Relaxed structures from a DFT study of Ru (Fm-3m); in uniaxial strain normal to (110)

They can include metastable forms, forms that only their symmetry keeps from distorting, and reference structures, such as a clean host or a free molecule. Many lattices were held, and may come from another functional.

The crystal (Ru), relaxed in r2SCAN with its uniaxial tensile strain held at 1.2% and no other strain:
{"group": "Immm", "cell": {"a": 2.676, "b": 2.708, "c": 3.785}, "sites": [["Ru", "2a", 0, 0, 0]]}

The crystal (Ru), relaxed in r2SCAN with its uniaxial tensile strain held at 3% and no other strain:
{"group": "Immm", "cell": {"a": 2.676, "b": 2.757, "c": 3.785}, "sites": [["Ru", "2a", 0, 0, 0]]}

The crystal (Ru), relaxed in r2SCAN with its uniaxial tensile strain held at 6% and no other strain:
{"group": "Immm", "cell": {"a": 2.676, "b": 2.837, "c": 3.785}, "sites": [["Ru", "2a", 0, 0, 0]]}

The crystal (Ru), relaxed in r2SCAN with its uniaxial tensile strain held at 9% and no other strain:
{"group": "Immm", "cell": {"a": 2.676, "b": 2.917, "c": 3.785}, "sites": [["Ru", "2a", 0, 0, 0]]}

The crystal (Ru), relaxed in r2SCAN with its uniaxial tensile strain held at 12% and no other strain:
{"group": "Immm", "cell": {"a": 2.676, "b": 2.997, "c": 3.785}, "sites": [["Ru", "2a", 0, 0, 0]]}

The crystal (Ru), relaxed in r2SCAN with its uniaxial tensile strain held at 15% and no other strain:
{"group": "Immm", "cell": {"a": 2.676, "b": 3.078, "c": 3.785}, "sites": [["Ru", "2a", 0, 0, 0]]}

The crystal (Ru), relaxed in r2SCAN with its uniaxial tensile strain held at 18% and no other strain:
{"group": "Immm", "cell": {"a": 2.676, "b": 3.158, "c": 3.785}, "sites": [["Ru", "2a", 0, 0, 0]]}

The crystal (Ru), relaxed in r2SCAN with its uniaxial tensile strain held at 21% and no other strain:
{"group": "Immm", "cell": {"a": 2.676, "b": 3.238, "c": 3.785}, "sites": [["Ru", "2a", 0, 0, 0]]}

The crystal (Ru), relaxed in r2SCAN with its uniaxial tensile strain held at 24% and no other strain:
{"group": "Immm", "cell": {"a": 2.676, "b": 3.319, "c": 3.785}, "sites": [["Ru", "2a", 0, 0, 0]]}

The crystal (Ru), relaxed in r2SCAN with its uniaxial tensile strain held at 27% and no other strain:
{"group": "Immm", "cell": {"a": 2.676, "b": 3.399, "c": 3.785}, "sites": [["Ru", "2a", 0, 0, 0]]}

The crystal (Ru), relaxed in PBEsol with its uniaxial tensile strain held at 1.2% and no other strain:
{"group": "Immm", "cell": {"a": 2.665, "b": 2.697, "c": 3.769}, "sites": [["Ru", "2a", 0, 0, 0]]}

The crystal (Ru), relaxed in PBEsol with its uniaxial tensile strain held at 3% and no other strain:
{"group": "Immm", "cell": {"a": 2.665, "b": 2.745, "c": 3.769}, "sites": [["Ru", "2a", 0, 0, 0]]}

The crystal (Ru), relaxed in PBEsol with its uniaxial tensile strain held at 6% and no other strain:
{"group": "Immm", "cell": {"a": 2.665, "b": 2.825, "c": 3.769}, "sites": [["Ru", "2a", 0, 0, 0]]}

The crystal (Ru), relaxed in PBEsol with its uniaxial tensile strain held at 9% and no other strain:
{"group": "Immm", "cell": {"a": 2.665, "b": 2.905, "c": 3.769}, "sites": [["Ru", "2a", 0, 0, 0]]}

The crystal (Ru), relaxed in PBEsol with its uniaxial tensile strain held at 12% and no other strain:
{"group": "Immm", "cell": {"a": 2.665, "b": 2.985, "c": 3.769}, "sites": [["Ru", "2a", 0, 0, 0]]}

The crystal (Ru), relaxed in PBEsol with its uniaxial tensile strain held at 15% and no other strain:
{"group": "Immm", "cell": {"a": 2.665, "b": 3.065, "c": 3.769}, "sites": [["Ru", "2a", 0, 0, 0]]}

The crystal (Ru), relaxed in PBEsol with its uniaxial tensile strain held at 18% and no other strain:
{"group": "Immm", "cell": {"a": 2.665, "b": 3.145, "c": 3.769}, "sites": [["Ru", "2a", 0, 0, 0]]}

The crystal (Ru), relaxed in PBEsol with its uniaxial tensile strain held at 21% and no other strain:
{"group": "Immm", "cell": {"a": 2.665, "b": 3.225, "c": 3.769}, "sites": [["Ru", "2a", 0, 0, 0]]}

The crystal (Ru), relaxed in PBEsol with its uniaxial tensile strain held at 24% and no other strain:
{"group": "Immm", "cell": {"a": 2.665, "b": 3.305, "c": 3.769}, "sites": [["Ru", "2a", 0, 0, 0]]}

The crystal (Ru), relaxed in PBEsol with its uniaxial tensile strain held at 27% and no other strain:
{"group": "Immm", "cell": {"a": 2.665, "b": 3.385, "c": 3.769}, "sites": [["Ru", "2a", 0, 0, 0]]}

The crystal (Ru), relaxed in RPBE with its uniaxial tensile strain held at 1.2% and no other strain:
{"group": "Immm", "cell": {"a": 2.708, "b": 2.74, "c": 3.829}, "sites": [["Ru", "2a", 0, 0, 0]]}

The crystal (Ru), relaxed in RPBE with its uniaxial tensile strain held at 3% and no other strain:
{"group": "Immm", "cell": {"a": 2.708, "b": 2.789, "c": 3.829}, "sites": [["Ru", "2a", 0, 0, 0]]}

The crystal (Ru), relaxed in RPBE with its uniaxial tensile strain held at 6% and no other strain:
{"group": "Immm", "cell": {"a": 2.708, "b": 2.87, "c": 3.829}, "sites": [["Ru", "2a", 0, 0, 0]]}

The crystal (Ru), relaxed in RPBE with its uniaxial tensile strain held at 9% and no other strain:
{"group": "Immm", "cell": {"a": 2.708, "b": 2.951, "c": 3.829}, "sites": [["Ru", "2a", 0, 0, 0]]}

The crystal (Ru), relaxed in RPBE with its uniaxial tensile strain held at 12% and no other strain:
{"group": "Immm", "cell": {"a": 2.708, "b": 3.032, "c": 3.829}, "sites": [["Ru", "2a", 0, 0, 0]]}

The crystal (Ru), relaxed in RPBE with its uniaxial tensile strain held at 15% and no other strain:
{"group": "Immm", "cell": {"a": 2.708, "b": 3.114, "c": 3.829}, "sites": [["Ru", "2a", 0, 0, 0]]}

The crystal (Ru), relaxed in RPBE with its uniaxial tensile strain held at 18% and no other strain:
{"group": "Immm", "cell": {"a": 2.708, "b": 3.195, "c": 3.829}, "sites": [["Ru", "2a", 0, 0, 0]]}

The crystal (Ru), relaxed in RPBE with its uniaxial tensile strain held at 21% and no other strain:
{"group": "Immm", "cell": {"a": 2.708, "b": 3.276, "c": 3.829}, "sites": [["Ru", "2a", 0, 0, 0]]}

The crystal (Ru), relaxed in RPBE with its uniaxial tensile strain held at 24% and no other strain:
{"group": "Immm", "cell": {"a": 2.708, "b": 3.357, "c": 3.829}, "sites": [["Ru", "2a", 0, 0, 0]]}

The crystal (Ru), relaxed in RPBE with its uniaxial tensile strain held at 27% and no other strain:
{"group": "Immm", "cell": {"a": 2.708, "b": 3.439, "c": 3.829}, "sites": [["Ru", "2a", 0, 0, 0]]}
